Simulation summary

Compound; Space group; Method; Result
Hf2TiSiO8; Imm2; DFT (PBEsol); mean interatomic distance between hafnium and its 6 nearest neighbouring atoms 2.065 Å
Cd₂HfSiO₆; Cm, No. 8; DFT (PBEsol); "mean interatomic distance between hafnium and its 6 nearest neighbouring atoms 2.095 Å; mean interatomic distance between silicon and its 6 nearest neighbouring atoms 1.875 Å"
ordered Hf₀.₅Ti₀.₅O₂; P2/c, No. 13; DFT (PBEsol); mean interatomic distance between hafnium and its 6 nearest neighbouring atoms 2.057 Å
Ti₄HfRuC₂N₄; C2, No. 5; r2SCAN meta-GGA; "mean interatomic distance between hafnium and its 6 nearest neighbouring atoms 2.199 Å; mean interatomic distance between ruthenium and its 6 nearest neighbouring atoms 2.194 Å"
HfVO₄; P2₁/c, No. 14; DFT (PBEsol); mean interatomic distance between hafnium and its 6 nearest neighbouring atoms 2.068 Å
HfAl4NbC6; C2/m; DFT (PBE); "mean interatomic distance between hafnium and its 6 nearest neighbouring atoms 2.248 Å; mean interatomic distance between aluminum and its 6 nearest neighbouring atoms 2.188 Å"
HfZrTi2O8; C222; DFT-LDA; mean interatomic distance between hafnium and its 6 nearest neighbouring atoms 2.042 Å
ordered Zr₀.₂₅Hf₀.₇₅N; C2/m, No. 12; DFT (PBEsol); mean interatomic distance between hafnium and its 6 nearest neighbouring atoms 2.242 Å
ordered BaHf₀.₇₅Zr₀.₂₅S₃; P1̄, No. 2; r2SCAN meta-GGA; mean interatomic distance between hafnium and its 6 nearest neighbouring atoms 2.525 Å